| compound | symmetry | case | functional | remark | result | experiment |
|---|---|---|---|---|---|---|
| BaBi2Ga2O7 | C2 | - | DFT (r2SCAN) | - | cell volume per atom 17.9 Å^3/atom | - |
| ZnS (zinc sulphide) | P6_3mc, no. 186 | - | DFT (r2SCAN) | signs depend on the cell's orientation | r33 -2.08 pm/V; r13 1.03 pm/V; r51 1.03 pm/V | - |
| alpha-platinum dioxide | P-3m1, no. 164 | at 300 kelvin | r²SCAN+rVV10 | - | median velocity of phonons carrying heat along the best-conducting direction 3.5 km/s; median relaxation time of heat-carrying phonons along the highest-κ direction 64 ps | - |
| 1T-tantalum carbosulfide | P-3m1, no. 164 | - | r²SCAN+rVV10 | - | combined compliance S11 + S12 (0 K) 2.84 1/TPa; S13 at 0 K -0.68 1/TPa; S33 at 0 K 15.5 1/TPa | - |
| breyite (CaSiO3) | P-1 | - | DFT (r2SCAN) | - | temperature coefficient of the valence band edge at 300 K (fixed lattice) 0.75 meV/K; zero-point shift ΔE_VBM without lattice expansion 508 meV; VB edge energy shift ΔE_v at 300 K excluding lattice expansion 637 meV | - |
| Cd3PCl3 | P-3m1, no. 164 | - | r²SCAN+rVV10 | - | vibrational free energy at 50 K 26 meV atom⁻¹; vibrational free energy at 100 K 19 meV atom⁻¹; vibrational free energy at 200 K -6 meV atom⁻¹; vibrational free energy at 298 K -43 meV atom⁻¹; vibrational free energy at 600 K -198 meV atom⁻¹; vibrational free energy at 1000 K -464 meV atom⁻¹ | - |
| HgC4N3H5Cl2 | P2_1/m, no. 11 | CB electrons | HSE06+SOC | - | S (900 K, doping 1e+18 cm⁻³) -652 μV/K; S (900 K, doping 1e+19 cm⁻³) -454 μV/K; S (900 K, doping 1e+20 cm⁻³) -261 μV/K; S (900 K, doping 1e+21 cm⁻³) -98 μV/K | - |
| Fe2F5·2H2O | C2/c, no. 15 | - | r²SCAN+U | - | ΔE_hull 1 meV atom⁻¹; calculated density 2.99 g/cc | Fe2F5(H2O)2 (Imma): density 2.94 g/cm³ (single crystal, measured density) |
| calcium zinc antimonide (Ca2ZnSb2) | Ibam, no. 72 | at 600 kelvin | r²SCAN+rVV10 | - | lattice thermal conductivity along the a axis 0.99 W m⁻¹ K⁻¹; phonon thermal conductivity along b 0.95 W m⁻¹ K⁻¹; c-axis phonon thermal conductivity k_ph 1.2 W m⁻¹ K⁻¹ | - |
| strontium yttrium aluminum telluride (Sr2YAlTe5) | Cmc2_1, no. 36 | - | r²SCAN+rVV10 and r²SCAN | - | average energy of the polar longitudinal-optic modes 18 meV | - |
| SrSeO3 (strontium selenite) | Pnma, no. 62 | positive charge carriers (holes) | HSE06+SOC | - | S (300 K, doping 1e+18 cm⁻³) 721 μV/K; S (300 K, doping 1e+19 cm⁻³) 522 μV/K; S (300 K, doping 1e+20 cm⁻³) 324 μV/K; S (300 K, doping 1e+21 cm⁻³) 132 μV/K | - |
| barium thulium zinc oxide (Ba5Tm8Zn4O21) | I4/m, no. 87 | - | DFT (r2SCAN) | - | vibrational free energy at 50 K 51 meV atom⁻¹; vibrational free energy at 100 K 49 meV atom⁻¹; vibrational free energy at 200 K 36 meV atom⁻¹; vibrational free energy at 298 K 15 meV atom⁻¹; vibrational free energy at 600 K -90 meV atom⁻¹; vibrational free energy at 1000 K -285 meV atom⁻¹ | - |
| K2SbB3O8 | P2_1/c, no. 14 | - | DFT (r2SCAN) | - | maximum phonon wavenumber 1400 cm^-1; highest zone-center longitudinal optical phonon frequency 1394 cm^-1; average phonon frequency 524 cm^-1; θ_D (from mean phonon frequency) 1006 K; widest phononic band gap 147 cm^-1; zero-point energy correction 97.5 meV atom⁻¹ | - |
| potassium aluminum telluride (KAlTe2) | I4/mcm, no. 140 | at 300 kelvin | r²SCAN+rVV10 | - | κ_lat 2.4 W m⁻¹ K⁻¹; isotopically pure κ_ph 2.4 W m⁻¹ K⁻¹; κ_L at 100 nm grain size 1.8 W m⁻¹ K⁻¹; thermal diffusivity due to phonons 1.9 mm²/s; volumetric heat capacity at constant volume 1.24 MJ/(m³ K); anharmonic linewidth/frequency (heat-capacity-weighted, %) 1.5 | - |
| Heusler AlTaNi2 | - | - | DFT (r2SCAN) | - | α_V/3 at 100 K 6.7 ppm/°C; α_V/3 at 200 K 9.2 ppm/°C; α_V/3 at 300 K 10.0 ppm/°C; α_V/3 at 400 K 10.3 ppm/°C; α_V/3 at 500 K 10.4 ppm/°C; α_V/3 at 700 K 10.6 ppm/°C | - |
| PdSiS3 | C2/m | at 300 K | r²SCAN+rVV10 | - | median mean free path of heat carriers 66 nm; median group speed of heat-conducting phonon modes 3.0 km/s; median lifetime of heat-carrying phonons 19 ps | - |
| chalcopyrite beryllium silicon nitride | - | - | DFT (r2SCAN) | - | total (electronic + ionic) dielectric constant 8.3 | - |
| LaPtAuGa2 | P4/nmm | - | PBEsol+SOC | - | ħω_ph at 50% of cumulative ρ(77 K) 6.5 meV | - |
| bismuth niobium oxide (Bi3NbO7) | C222_1, no. 20 | CB electrons | r²SCAN+SOC | - | S (900 K, doping 1e+18 cm⁻³) -725 μV/K; S (900 K, doping 1e+19 cm⁻³) -527 μV/K; S (900 K, doping 1e+20 cm⁻³) -333 μV/K; S (900 K, doping 1e+21 cm⁻³) -157 μV/K | - |
| holmium copper germanide (HoCuGe) | P6_3/mmc, no. 194 | CB electrons | r²SCAN+SOC | The undoped crystal's own electrons and holes change the coefficient by 10 μV/K or more up to 10²¹ per cm³ at 300 K, up to 10²¹ at 600 K and up to 10²¹ at 900 K, and the second set's often at heavier doping and lower temperature too. Those values hang on the overlap, and on giving electrons and holes the same relaxation time. r2SCAN can close a real gap. In the DFT code and without spin-orbit coupling, HSE06 gives these bands no gap | S (900 K, doping 1e+18 cm⁻³) -33 μV/K; S (900 K, doping 1e+19 cm⁻³) -33 μV/K; S (900 K, doping 1e+20 cm⁻³) -34 μV/K; S (900 K, doping 1e+21 cm⁻³) -40 μV/K | - |
| yttrium tantalum oxide (Y3TaO7) | Cmcm, no. 63 | CB electrons | HSE06+SOC | - | peak τ-scaled power factor σS²/τ at 300 K 10 ×10¹⁰ W/(m K² s); peak τ-scaled power factor σS²/τ at 600 K 18 ×10¹⁰ W/(m K² s); peak τ-scaled power factor σS²/τ at 900 K 21 ×10¹⁰ W/(m K² s) | - |
| epsilon-Ag2V4O11 | C2/m | holes | r²SCAN+SOC | The undoped crystal's own electrons and holes change the coefficient by 10 μV/K or more up to 10¹⁸ per cm³ at 600 K and up to 10²⁰ at 900 K, and the second set's often at heavier doping and lower temperature too. Those values, of which some even have their sign reversed, hang on the gap, and on giving electrons and holes the same relaxation time. r2SCAN usually makes a gap too narrow. HSE06 gives these bands a gap of 1.87 eV | peak τ-scaled power factor σS²/τ at 300 K 11 ×10¹⁰ W/(m K² s); peak τ-scaled power factor σS²/τ at 600 K 13 ×10¹⁰ W/(m K² s); peak τ-scaled power factor σS²/τ at 900 K 13 ×10¹⁰ W/(m K² s) | - |
| titanium nickel aluminum antimonide (Ti2Ni2AlSb) | I-42d, no. 122 | - | r²SCAN+SOC | The undoped crystal's own electrons and holes change the coefficient by 10 μV/K or more up to 10¹⁹ per cm³ at 600 K and up to 10²⁰ at 900 K, and the second set's often at heavier doping and lower temperature too. Those values, of which some even have their sign reversed, hang on the gap, and on giving electrons and holes the same relaxation time. HSE06 gives these bands a gap of 0.79 eV | intrinsic a-axis thermopower at 600 K -314 μV/K; intrinsic a-axis thermopower at 900 K -266 μV/K; undoped c-axis Seebeck coefficient at 600 K -353 μV/K; undoped c-axis Seebeck coefficient at 900 K -276 μV/K | - |
| C4H2N5O6Rb | Pc, no. 7 | - | r²SCAN+rVV10 and r²SCAN | - | max. longitudinal piezo coefficient e 0.19 C/m²; highest longitudinal piezoelectric charge constant d 10.1 pC/N; max. shear d coefficient 19.6 pC/N; hydrostatic piezoelectric strain coefficient (magnitude) 3.1 pC/N; maximum g_33 over all directions 244 mV m/N; maximum thickness-mode electromechanical coupling coefficient k_t² 2.7 % | - |
| SnSr2O2S2 | C2/m, no. 12 | at 300 kelvin | DFT (r2SCAN) | - | phonon frequency at 50% of cumulative κ_lat (grain size 100 nm) 67 cm^-1; phonon frequency at 90% of cumulative κ_lat (grain size 100 nm) 225 cm^-1 | - |
| CuPt-ordered InGaP2 | R3m | In 3d5/2 core level | hybrid DFT (HSE06) | - | binding energy with respect to the top of the valence band 441.13 eV | - |
| CaH2P2O7 (calcium acid pyrophosphate) | C2/c, no. 15 | - | DFT (r2SCAN) | without LO-TO splitting | highest optical phonon frequency at Γ 2832 cm^-1 | - |
| tetragonal gadolinium niobate | - | - | r²SCAN and HSE06 | - | high-frequency relative permittivity 4.21; ionic permittivity 13.7; refraction index 2.05; Δn 0.057; sub-bandgap reflectance 0.119; clamped-ion polarisability 9.47 Å³ per formula unit | - |
| Ag3PF8 | C222, no. 21 | - | r²SCAN+rVV10 | - | E_f -1.93 eV/atom | - |
| NbS2Cl2 | C2/m | at 600 K | r²SCAN+rVV10 | - | median mean free path of heat carriers 23 nm; median group speed of heat-conducting phonon modes 3.0 km/s; median lifetime of heat-carrying phonons 7.0 ps | - |
| Al3Na4Si3O12I | P-43n, no. 218 | - | DFT (r2SCAN) | - | maximum phonon wavenumber 1096 cm^-1; average phonon frequency 442 cm^-1; θ_D (from mean phonon frequency) 847 K; widest phononic band gap 202 cm^-1; zero-point energy correction 82.2 meV atom⁻¹; specific heat c_v at 298 K 0.687 kJ/(kg K) | - |
| LiBH4 (lithium borohydride) | Pnma, no. 62 | CB electrons | r²SCAN+SOC | - | peak τ-scaled power factor σS²/τ at 300 K 30 ×10¹⁰ W/(m K² s); peak τ-scaled power factor σS²/τ at 600 K 58 ×10¹⁰ W/(m K² s); peak τ-scaled power factor σS²/τ at 900 K 66 ×10¹⁰ W/(m K² s) | - |